Relaxed structures from a DFT study of these cases:
- N on O's site with added H near the interface of amorphous Al2O3 on amorphous InGaZnO4
- N on O's site near the interface of amorphous Al2O3 on amorphous InGaZnO4

They can include metastable forms and reference structures, such as a clean host or a free molecule. Learned potentials proposed many of the starting structures, and made any amorphous part.

A periodic cell (Al52Ga20HIn20NO157Zn20, charge +2), relaxed in HSE06:
271
Lattice="11 0 0 0 11 0 0 0 25.6374" pbc="T T T"
Ga 8.314 3.608 0.295
O 7.621 9.425 0.27
O 0.262 10.012 0.268
In 2.627 3.905 0.522
Zn 6.899 0.189 0.567
Zn 3.523 0.45 0.563
O 5.705 7.22 0.705
Ga 5.71 5.323 1.024
O 9.065 5.167 1.06
In 0 6.056 1.093
In 3.548 7.478 1.1
O 1.364 7.713 1.095
In 9.465 9.008 1.07
O 5.843 3.039 1.224
O 3.87 5.363 1.277
O 3.346 9.754 1.539
O 3.133 2.119 1.555
Zn 10.918 2.781 1.631
O 9.017 2.517 1.66
Zn 1.468 9.661 1.85
O 0.95 4.378 2.17
O 5.896 0.078 2.329
O 0.699 1.051 2.274
O 9.796 7.421 2.484
Ga 5.686 1.893 2.585
O 9.007 10.452 2.569
O 6.451 5.455 2.763
Zn 8.568 5.66 2.917
Ga 2.301 1.697 3.13
O 4.305 7.624 3.103
Ga 10.503 0.187 3.349
In 4.266 9.751 3.429
Zn 8.777 2.689 3.555
O 0.545 9.621 3.587
O 1.299 6.676 3.731
O 4.404 2.562 3.807
O 7.06 1.771 3.921
Zn 5.037 4.57 3.895
Ga 1.451 4.81 3.936
Ga 10.911 7.845 3.923
In 7.469 10.641 3.983
O 2.928 0.24 4.053
In 6.146 7.172 4.075
O 9.326 4.369 4.259
O 1.637 2.879 4.357
O 3.297 5.046 4.545
O 6.01 9.278 4.525
O 10.022 1.401 4.634
Zn 3.064 7.023 4.596
O 8.039 6.891 4.832
H 4.092 1.223 5.21
N 4.463 2.176 5.204
Zn 1.789 10.11 5.194
O 6.39 4.219 5.298
O 3.217 8.828 5.284
Ga 6.323 2.432 5.585
Zn 0.07 2.975 5.68
O 10.679 7.995 5.7
O 8.58 10.088 5.65
O 0.914 4.783 5.806
In 8.301 5.042 5.913
O 5.208 6.689 5.932
In 2.883 3.594 6.114
In 9.668 0.572 6.612
O 7.435 1.495 6.608
In 8.777 8.173 6.569
In 4.917 8.624 6.56
Zn 0.3 6.354 6.7
O 0.673 10.601 6.713
O 4.844 10.651 7.105
O 9.903 2.623 7.236
O 1.569 2.493 7.282
Zn 5.623 5.294 7.322
O 9.393 6.217 7.322
O 4.277 3.883 7.605
O 1.597 7.456 7.609
O 6.993 8.69 7.597
O 7.42 4.433 7.738
Ga 0.755 9.058 7.815
In 6.816 10.861 7.837
Zn 1.703 0.75 8.068
O 8.759 0.339 8.511
In 8.099 2.575 8.521
O 10.059 8.821 8.469
O 4.33 8.405 8.633
Ga 4.114 10.282 8.811
O 6.149 1.835 8.914
Ga 4.492 2.579 8.853
In 0.257 3.112 8.895
Zn 8.529 5.527 8.988
O 2.105 9.866 8.985
O 3.457 1.049 9.16
O 5.795 6.076 9.195
Zn 2.603 7.488 9.184
In 6.306 8.098 9.536
O 0.414 1.087 9.64
O 9.409 3.864 9.695
O 5.868 10.24 9.765
O 1.606 4.105 10.05
Ga 9.908 7.956 10.105
O 8.198 7.11 10.191
O 4.373 3.547 10.443
O 0.348 6.955 10.447
In 9.706 0.263 10.462
Ga 4.729 5.347 10.468
Zn 2.182 0.048 10.644
Zn 6.318 1.006 10.704
O 8.143 1.633 10.689
O 3.317 6.609 10.676
Ga 2.702 3.211 11.261
O 9.746 9.391 11.315
In 1.006 5.478 11.668
O 2.228 1.562 11.81
In 9.119 3.064 11.773
O 3.115 9.681 11.827
Zn 7.535 6.411 12.026
Ga 4.212 7.505 12.042
O 5.44 5.979 12.092
O 5.698 8.601 12.116
O 5.272 1.218 12.264
O 10.931 3.721 12.335
O 2.748 4.504 12.535
O 8.084 4.678 12.491
O 10.129 1.052 12.58
Zn 4.822 10.39 12.557
Ga 0.9 1.355 13.042
Ga 9.737 8.998 13.129
O 8.204 7.88 13.228
Ga 2.165 9.185 13.357
Zn 4.314 4.877 13.507
O 3.172 7.498 13.495
O 0.462 8.336 13.486
Ga 5.958 2.037 13.717
O 0.428 5.703 13.703
O 7.814 2.245 13.774
Ga 6.602 8.541 13.839
O 1.433 10.833 13.936
O 5.849 3.842 14.027
Al 7.699 4.141 14.123
Al 10.995 4.072 14.141
O 6.188 10.288 14.153
O 0.855 2.541 14.385
O 9.448 10.017 14.623
Al 0.557 7.056 14.722
In 9.284 1.116 14.807
O 9.37 3.883 14.905
O 7.399 5.66 15.089
O 3.063 9.321 15.112
O 4.081 5.777 15.332
Al 3.586 7.594 15.335
O 5.667 7.686 15.277
O 5.305 1.528 15.411
O 1.933 6.84 15.749
O 10.137 7.317 15.698
Al 1.894 10.522 15.654
Al 6.147 0.01 15.753
O 3.03 3.472 15.811
Al 5.768 5.794 15.878
Al 1.358 2.585 16.107
O 0.632 4.328 16.091
Al 2.407 5.116 16.091
Al 8.571 6.569 16.115
Al 9.771 9.059 16.126
O 7.801 0.386 16.253
O 2.212 1.072 16.319
Al 4.557 2.842 16.414
O 8.112 8.334 16.369
O 0.433 9.733 16.369
O 10.467 1.929 16.497
Al 9.748 3.626 16.709
O 5.687 4.194 16.799
O 5.486 9.818 16.854
Al 6.46 8.289 16.975
O 8.88 5.209 17.241
O 8.015 2.886 17.279
O 3.906 7.718 17.307
O 6.622 6.46 17.405
Al 7.224 4.403 17.651
O 2.687 10.229 17.705
Al 7.868 1.229 17.797
O 4.25 2.009 17.924
O 2.477 5.264 17.86
Al 4.131 9.361 17.863
Al 2.603 1.113 18.138
O 1.496 2.631 18.071
Al 0.952 9.631 18.066
Al 2.686 6.923 18.35
O 10.285 3.563 18.519
O 10.129 9.126 18.488
O 6.449 0.601 18.649
Al 1.111 4.358 18.645
O 1.339 8.011 18.588
Al 10.851 1.836 18.653
O 6.704 8.547 18.75
O 0.825 0.239 18.834
O 9.287 0.87 18.769
O 0.083 5.799 18.9
Al 9.423 5.103 19.232
Al 7.18 6.842 19.186
Al 10.666 7.485 19.288
Al 5.078 1.579 19.447
O 7.423 4.814 19.362
O 8.915 6.892 19.374
O 4.517 9.393 19.642
Al 9.446 10.332 19.604
Al 6.353 10.03 19.788
O 3.322 0.933 19.873
O 3.427 6.775 19.953
O 1.848 4.282 20.348
O 5.923 2.88 20.427
O 5.929 6.452 20.399
O 0.43 1.929 20.457
O 7.976 10.199 20.49
Al 0.945 0.215 20.707
Al 4.81 7.812 20.744
Al 6.127 4.687 20.809
O 5.566 0.422 20.877
O 2.068 9.794 20.881
Al 3.743 10.521 20.907
O 9.751 4.73 20.952
O 0.104 7.501 21.015
O 10.435 10.34 21.018
Al 2.928 5.504 21.069
Al 1.285 3.023 21.462
O 6.143 8.865 21.473
Al 6.55 1.748 21.739
O 4.354 4.616 21.672
Al 0.035 5.789 21.817
Al 1.674 8.166 21.777
O 3.594 8.195 22.039
Al 7.588 9.616 22.101
O 8.215 2.346 22.164
O 1.793 6.275 22.175
O 7.169 4.85 22.328
Al 8.861 4.174 22.394
O 2.693 2.451 22.459
O 0.949 0.461 22.555
O 0.401 3.923 22.65
O 3.889 10.912 22.71
Al 10.55 10.134 22.767
Al 4.135 3.371 22.914
O 9.032 8.992 22.919
O 7.074 0.128 23.029
O 5.592 2.375 23.117
O 9.787 5.913 23.11
Al 2.49 0.835 23.205
O 0.764 8.864 23.278
Al 8.521 1.542 23.727
O 5.05 6.437 23.712
Al 4.163 7.9 23.658
Al 5.381 10.819 23.666
Al 6.586 5.719 23.758
Al 9.27 7.424 23.765
O 9.882 0.402 24.011
O 9.245 3.481 24.165
O 5.407 9.125 24.228
Al 0.03 3.794 24.329
O 7.598 7.111 24.258
O 4.058 3.437 24.683
O 2.84 8.053 24.779
O 2.145 0.519 24.857
Al 5.688 2.597 25.044
Al 1.061 8.409 25.005
Al 0.387 0.639 25.064
O 7.484 1.889 25.149
O 5.191 0.752 25.181
O 6.667 4.544 25.155
O 1.004 4.943 25.223
O 10.295 7.678 25.204
Al 6.567 8.203 25.21
O 0.355 2.377 25.355

A periodic cell (Al52Ga20HIn20NO157Zn20, charge +1, net moment 1 μB), relaxed in HSE06:
271
Lattice="11 0 0 0 11 0 0 0 25.6374" pbc="T T T"
O 7.621 9.404 0.247
Ga 8.259 3.647 0.348
O 0.295 9.876 0.252
Zn 6.938 0.186 0.513
In 2.589 3.899 0.465
Zn 3.531 0.463 0.594
O 5.704 7.187 0.666
Ga 5.715 5.288 1.011
In 9.472 8.986 1.034
O 9.038 5.207 1.072
In 10.987 6.074 1.104
In 3.565 7.438 1.087
O 1.403 7.664 1.105
O 5.979 3.077 1.157
O 3.874 5.322 1.269
O 3.022 2.126 1.515
O 3.395 9.732 1.521
Zn 10.935 2.868 1.648
O 0.405 0.942 1.748
O 9.015 2.571 1.679
Zn 1.517 9.584 1.825
O 0.935 4.44 2.197
O 5.965 0.115 2.292
Ga 5.849 1.945 2.547
O 9.811 7.44 2.499
O 8.988 10.394 2.551
O 6.456 5.465 2.76
Zn 8.567 5.683 2.933
O 4.306 7.623 3.102
Ga 10.52 0.216 3.156
Ga 2.876 1.964 3.317
In 4.29 9.767 3.413
O 0.575 9.68 3.547
Zn 8.827 2.694 3.587
O 4.596 2.656 3.655
O 1.3 6.721 3.784
Zn 5.033 4.55 3.881
Ga 10.924 7.909 3.924
O 2.975 0.28 3.994
O 7.124 1.764 3.956
Ga 1.467 4.851 3.953
In 7.476 10.624 3.951
In 6.135 7.164 4.075
O 1.713 2.911 4.342
O 9.328 4.391 4.268
O 10.138 1.388 4.524
O 6.013 9.277 4.513
O 3.305 5.084 4.587
Zn 3.066 7.066 4.604
O 8.027 6.89 4.845
Zn 1.806 10.214 5.132
O 6.355 4.215 5.344
O 3.211 8.881 5.277
Ga 6.238 2.41 5.559
Zn 0.141 2.947 5.668
O 10.676 8.049 5.706
O 8.546 10.096 5.657
O 0.908 4.789 5.81
In 8.282 5.025 5.915
O 5.21 6.703 5.947
H 4.196 1.059 6.008
N 4.416 2.057 5.988
In 2.897 3.689 6.197
In 9.657 0.597 6.534
O 7.449 1.51 6.575
In 8.76 8.176 6.562
In 4.888 8.61 6.58
Zn 0.286 6.372 6.676
O 0.683 10.64 6.673
O 4.845 10.611 7.122
O 9.9 2.631 7.179
O 1.546 2.526 7.287
Zn 5.63 5.321 7.335
O 9.39 6.223 7.311
O 1.607 7.463 7.58
O 6.992 8.697 7.615
Ga 0.76 9.07 7.73
O 4.151 4.116 7.799
O 7.412 4.451 7.754
In 6.828 10.871 7.798
Zn 1.702 0.768 8.044
O 10.082 8.831 8.442
O 8.774 0.351 8.474
In 8.095 2.576 8.471
O 4.319 8.407 8.672
Ga 4.471 2.633 8.83
Ga 4.108 10.29 8.827
O 6.126 1.877 8.874
In 0.25 3.118 8.884
O 2.101 9.884 8.948
Zn 8.519 5.541 8.983
O 3.453 1.079 9.133
O 5.848 6.102 9.231
Zn 2.558 7.492 9.197
O 0.416 1.093 9.635
In 6.31 8.13 9.559
O 9.411 3.859 9.667
O 5.87 10.276 9.757
O 1.612 4.087 10.055
Ga 9.945 7.958 10.068
O 8.237 7.121 10.188
In 9.693 0.262 10.418
Ga 4.733 5.337 10.438
O 0.402 6.973 10.422
O 4.398 3.53 10.484
Zn 2.144 0.058 10.613
Zn 6.29 1.058 10.668
O 8.133 1.634 10.659
O 3.309 6.583 10.665
Ga 2.712 3.199 11.27
O 9.772 9.394 11.28
In 1.018 5.47 11.648
In 9.121 3.055 11.746
O 2.231 1.548 11.811
O 3.089 9.695 11.811
Zn 7.54 6.402 12
Ga 4.21 7.48 12.025
O 5.436 5.97 12.085
O 5.687 8.598 12.078
O 5.268 1.219 12.253
O 10.928 3.717 12.313
O 8.079 4.666 12.466
Zn 4.811 10.391 12.512
O 10.124 1.052 12.561
O 2.734 4.488 12.552
Ga 0.897 1.339 13.036
Ga 9.735 8.994 13.085
O 8.193 7.887 13.193
Ga 2.161 9.191 13.351
Zn 4.318 4.869 13.49
O 3.176 7.506 13.48
O 0.456 8.334 13.473
Ga 5.948 2.03 13.711
O 0.403 5.702 13.671
O 7.803 2.234 13.757
Ga 6.59 8.538 13.813
O 5.85 3.837 14.017
O 1.412 10.824 13.952
Al 7.699 4.133 14.101
Al 10.998 4.063 14.118
O 6.168 10.282 14.135
O 0.874 2.542 14.363
O 9.435 10.018 14.572
Al 0.545 7.043 14.7
In 9.274 1.118 14.789
O 9.369 3.863 14.879
O 7.401 5.654 15.063
O 3.038 9.306 15.113
O 4.081 5.77 15.321
Al 3.579 7.584 15.325
O 5.666 7.681 15.256
O 5.303 1.522 15.41
O 1.924 6.822 15.72
O 10.118 7.309 15.668
Al 1.876 10.505 15.677
Al 6.139 10.997 15.742
O 3.033 3.46 15.813
Al 5.771 5.783 15.857
Al 1.357 2.574 16.094
O 0.63 4.32 16.061
Al 2.403 5.104 16.079
Al 8.551 6.564 16.117
Al 9.754 9.057 16.053
O 7.798 0.363 16.24
O 2.212 1.062 16.319
Al 4.554 2.827 16.426
O 8.11 8.343 16.357
O 0.392 9.731 16.386
O 10.467 1.917 16.463
Al 9.75 3.609 16.685
O 5.689 4.185 16.788
O 5.468 9.809 16.84
Al 6.454 8.289 16.963
O 8.877 5.187 17.214
O 8.016 2.855 17.254
O 3.902 7.706 17.293
O 6.64 6.459 17.372
Al 7.231 4.37 17.633
O 2.665 10.209 17.692
Al 7.867 1.2 17.794
O 2.47 5.255 17.848
O 4.253 1.998 17.939
Al 4.117 9.35 17.862
Al 2.594 1.103 18.148
O 1.49 2.628 18.058
Al 0.925 9.62 18.09
Al 2.687 6.91 18.346
O 10.278 3.552 18.495
O 6.448 0.576 18.646
O 1.334 7.987 18.565
O 10.15 9.129 18.583
Al 10.848 1.833 18.665
Al 1.114 4.347 18.65
O 6.693 8.532 18.736
O 0.825 0.244 18.835
O 9.288 0.861 18.771
O 0.081 5.785 18.896
Al 9.42 5.088 19.214
Al 7.171 6.826 19.171
O 7.425 4.787 19.338
O 8.908 6.872 19.342
Al 10.661 7.475 19.291
Al 5.086 1.551 19.47
O 4.503 9.374 19.636
Al 9.448 10.345 19.662
Al 6.34 10.004 19.799
O 3.303 0.921 19.878
O 3.432 6.757 19.942
O 1.854 4.267 20.345
O 0.424 1.945 20.447
O 5.921 6.415 20.37
O 5.972 2.826 20.452
O 7.959 10.204 20.501
Al 0.94 0.22 20.714
Al 4.814 7.791 20.737
Al 6.136 4.645 20.796
O 2.041 9.775 20.85
O 5.532 0.383 20.872
O 9.752 4.723 20.93
Al 3.718 10.506 20.927
O 0.09 7.49 21.013
Al 2.935 5.491 21.062
O 10.412 10.393 21.089
O 6.167 8.814 21.448
Al 1.289 3.013 21.475
O 4.361 4.584 21.642
Al 6.598 1.668 21.798
Al 0.042 5.784 21.799
Al 1.652 8.179 21.773
O 3.593 8.224 22.017
Al 7.583 9.614 22.118
O 8.268 2.333 22.219
O 1.802 6.282 22.154
O 7.183 4.846 22.301
Al 8.875 4.194 22.385
O 0.974 0.495 22.514
O 2.683 2.469 22.501
O 0.403 3.962 22.631
O 3.838 10.929 22.737
Al 4.149 3.363 22.91
Al 10.601 10.238 22.867
O 6.978 0.093 22.98
O 9.044 9.057 22.971
O 5.611 2.385 23.111
O 9.774 5.922 23.079
Al 2.444 0.857 23.283
O 0.77 8.871 23.273
O 5.044 6.43 23.635
Al 4.151 7.89 23.636
Al 6.589 5.736 23.714
Al 9.277 7.447 23.741
Al 5.338 10.804 23.674
Al 8.732 1.715 23.827
O 9.99 0.493 24.177
O 9.292 3.517 24.193
O 7.591 7.134 24.202
O 5.379 9.111 24.229
Al 0.075 3.89 24.325
O 4.085 3.443 24.678
O 2.84 8.014 24.766
O 2.109 0.508 24.929
Al 5.722 2.591 25
Al 1.066 8.376 24.995
O 7.525 1.896 25.127
O 6.689 4.581 25.106
O 5.198 0.762 25.182
O 1.03 5.071 25.194
O 10.296 7.623 25.191
Al 6.561 8.195 25.189
O 0.505 2.535 25.357
Al 0.424 0.713 25.512

A periodic cell (Al52Ga20HIn20NO157Zn20, charge +1, net moment 1 μB), relaxed in HSE06:
271
Lattice="11 0 0 0 11 0 0 0 25.6374" pbc="T T T"
O 7.612 9.446 0.234
Ga 8.293 3.749 0.318
O 0.281 9.896 0.265
In 2.61 3.942 0.476
Zn 6.935 0.222 0.557
Zn 3.555 0.479 0.61
O 5.711 7.201 0.648
O 5.918 3.193 1.143
Ga 5.724 5.317 1.071
O 9.03 5.295 1.121
In 3.591 7.487 1.063
O 1.407 7.686 1.123
In 9.438 9.028 1.074
In 10.991 6.11 1.171
O 3.871 5.376 1.288
O 3.088 2.166 1.538
O 3.382 9.738 1.524
O 9.06 2.638 1.604
Zn 10.973 2.876 1.611
O 0.428 0.959 1.749
Zn 1.506 9.607 1.835
O 5.853 0.209 2.244
O 0.96 4.423 2.196
Ga 5.798 2.022 2.489
O 8.908 10.514 2.516
O 9.751 7.516 2.579
O 6.438 5.552 2.853
Zn 8.521 5.764 2.986
Ga 10.47 0.252 3.124
O 4.355 7.663 3.097
Ga 2.915 1.983 3.332
In 4.37 9.819 3.377
Zn 8.839 2.774 3.499
O 0.52 9.71 3.54
O 4.632 2.688 3.741
O 1.157 6.666 3.739
O 7.137 1.899 3.808
O 3.025 0.296 3.989
Zn 5.058 4.618 3.96
Ga 1.427 4.806 3.963
Ga 10.883 7.963 3.995
In 7.525 10.769 4.111
O 9.347 4.429 4.269
Zn 2.969 7.06 4.323
In 6.12 7.281 4.28
O 1.715 2.878 4.363
O 6.09 9.362 4.418
O 10.096 1.415 4.506
O 3.27 5.092 4.575
O 8.009 6.835 4.999
Zn 1.782 10.293 5.054
O 3.02 8.81 5.167
Ga 6.112 2.316 5.431
O 6.331 4.14 5.461
O 8.839 9.902 5.505
Zn 0.083 2.897 5.661
O 0.905 4.734 5.828
O 10.815 8.021 5.827
In 8.322 4.931 5.969
O 7.221 0.995 6.148
N 4.342 1.938 6.104
O 5.152 6.721 6.09
In 2.858 3.644 6.191
H 4.176 0.935 6.273
In 9.61 0.515 6.505
In 8.806 8.1 6.631
O 0.707 10.647 6.644
Zn 0.397 6.324 6.715
In 4.046 8.247 6.872
O 9.747 2.566 7.111
O 4.614 10.287 7.172
O 1.455 2.497 7.28
Zn 5.651 5.242 7.344
O 9.5 6.129 7.355
O 1.85 7.481 7.555
Ga 0.765 9.002 7.56
In 6.654 10.708 7.693
O 4.115 4.084 7.781
O 7.444 4.384 7.814
O 7.154 8.665 7.766
Zn 1.695 0.724 8.025
O 8.645 0.342 8.404
O 10.163 8.778 8.434
In 8.092 2.507 8.528
O 6.106 1.784 8.697
Ga 4.455 2.581 8.77
In 0.246 3.073 8.899
Zn 8.572 5.481 9.01
O 4.221 8.306 8.985
O 2.039 9.816 8.973
Ga 4.048 10.216 8.95
O 3.415 1.05 9.118
O 5.852 6.043 9.245
Zn 2.289 7.571 9.49
O 0.358 1.038 9.595
In 6.312 8.071 9.564
O 9.448 3.789 9.687
O 5.823 10.257 9.767
O 1.645 4.022 10.057
Ga 9.984 7.924 10.058
O 8.314 7.043 10.212
In 9.625 0.209 10.347
O 4.439 3.458 10.444
Ga 4.719 5.285 10.435
O 0.51 6.991 10.409
Zn 2.029 0.007 10.6
Zn 6.251 1.028 10.591
O 8.088 1.621 10.631
O 3.242 6.451 10.759
Ga 2.764 3.113 11.25
O 9.78 9.365 11.252
In 1.12 5.414 11.65
O 2.206 1.488 11.787
In 9.138 2.986 11.775
O 3.056 9.679 11.784
Zn 7.569 6.361 12.01
Ga 4.221 7.401 12.04
O 5.45 5.917 12.082
O 5.669 8.56 12.075
O 5.277 1.193 12.219
O 10.94 3.705 12.31
O 10.115 1.024 12.492
O 8.094 4.619 12.46
Zn 4.801 10.363 12.457
O 2.776 4.355 12.577
Ga 0.876 1.316 13.021
Ga 9.734 8.988 13.069
O 8.19 7.883 13.177
Ga 2.163 9.185 13.347
O 0.454 8.32 13.448
Zn 4.339 4.809 13.506
O 3.176 7.5 13.483
O 0.461 5.682 13.648
Ga 5.969 1.983 13.688
O 7.83 2.199 13.746
Ga 6.584 8.53 13.802
O 5.874 3.788 14.012
O 1.396 10.809 13.952
Al 0.007 4.053 14.113
Al 7.704 4.111 14.1
O 6.172 10.277 14.118
O 0.831 2.499 14.366
O 9.442 10.016 14.556
Al 0.558 7.031 14.677
In 9.283 1.108 14.819
O 9.373 3.86 14.876
O 7.397 5.647 15.046
O 3.036 9.303 15.106
O 4.087 5.762 15.31
Al 3.58 7.581 15.326
O 5.67 7.679 15.252
O 5.308 1.508 15.395
O 10.119 7.295 15.629
O 1.926 6.817 15.715
Al 1.874 10.498 15.678
Al 6.142 10.986 15.732
O 3.037 3.452 15.8
Al 5.774 5.788 15.86
O 0.636 4.314 16.034
Al 9.762 9.043 16.03
Al 1.357 2.568 16.09
Al 2.406 5.098 16.073
Al 8.553 6.555 16.1
O 7.8 0.352 16.244
O 2.209 1.058 16.316
O 8.122 8.335 16.349
Al 4.561 2.819 16.413
O 0.387 9.725 16.389
O 10.464 1.917 16.479
Al 9.747 3.61 16.688
O 5.693 4.183 16.78
O 5.47 9.803 16.832
Al 6.465 8.291 16.962
O 8.876 5.186 17.203
O 8.016 2.852 17.251
O 3.901 7.705 17.286
O 6.643 6.462 17.367
Al 7.232 4.368 17.635
O 2.665 10.206 17.685
Al 7.867 1.196 17.798
O 2.47 5.255 17.84
O 4.258 1.996 17.929
Al 4.119 9.349 17.861
Al 2.595 1.105 18.148
O 1.492 2.635 18.052
Al 0.923 9.624 18.098
Al 2.687 6.911 18.343
O 10.279 3.559 18.496
O 6.447 0.576 18.642
O 1.335 7.988 18.56
O 10.158 9.137 18.603
Al 10.85 1.838 18.667
Al 1.119 4.351 18.659
O 6.703 8.539 18.733
O 0.831 0.255 18.836
O 9.289 0.866 18.777
O 0.085 5.789 18.897
Al 9.424 5.093 19.224
Al 7.177 6.832 19.17
O 7.431 4.793 19.336
O 8.913 6.875 19.337
Al 10.665 7.481 19.295
Al 5.088 1.556 19.469
O 4.506 9.38 19.632
Al 9.45 10.352 19.674
Al 6.341 10.009 19.804
O 3.308 0.926 19.873
O 3.435 6.766 19.939
O 1.859 4.278 20.346
O 0.43 1.961 20.449
O 5.978 2.835 20.447
O 5.923 6.424 20.363
O 7.958 10.213 20.506
Al 0.941 0.236 20.724
Al 4.816 7.799 20.74
Al 6.134 4.656 20.799
O 2.035 9.79 20.85
O 5.534 0.393 20.871
O 9.755 4.738 20.942
Al 3.72 10.511 20.932
O 0.09 7.504 21.016
Al 2.935 5.507 21.063
O 10.411 10.418 21.099
O 6.169 8.824 21.447
Al 1.291 3.03 21.483
O 4.36 4.597 21.631
Al 6.599 1.685 21.805
Al 0.043 5.805 21.814
Al 1.645 8.199 21.782
O 3.59 8.255 22.009
Al 7.579 9.631 22.127
O 8.267 2.362 22.241
O 1.807 6.304 22.156
O 7.18 4.873 22.304
Al 8.869 4.222 22.396
O 0.978 0.51 22.526
O 2.683 2.482 22.504
O 0.421 3.997 22.639
O 3.84 10.949 22.737
Al 4.145 3.386 22.906
Al 10.594 10.261 22.878
O 6.973 0.116 22.98
O 9.046 9.086 22.98
O 5.612 2.419 23.106
O 9.773 5.954 23.088
Al 2.449 0.873 23.296
O 0.755 8.884 23.283
O 5.035 6.459 23.604
Al 4.143 7.918 23.631
Al 6.584 5.776 23.714
Al 5.336 10.833 23.685
Al 9.281 7.479 23.761
Al 8.723 1.744 23.854
O 9.989 0.524 24.188
O 9.31 3.554 24.205
O 7.584 7.18 24.185
O 5.365 9.139 24.236
Al 0.099 3.919 24.334
O 4.085 3.492 24.669
O 2.826 8.034 24.758
O 2.125 0.509 24.942
Al 5.723 2.637 24.993
Al 1.048 8.393 25.012
O 7.508 1.944 25.141
O 6.722 4.643 25.112
O 5.192 0.809 25.172
O 1.016 5.103 25.231
O 10.279 7.652 25.227
Al 6.562 8.23 25.188
O 0.55 2.546 25.332
Al 0.435 0.724 25.509
